r²SCAN+SOC predicts that In3AlAs2P2 (Pmm2) has an alloy formation enthalpy from the Pmm2 parent compounds In3AlP4 and In3AlAs4 of 4.536 meV/atom.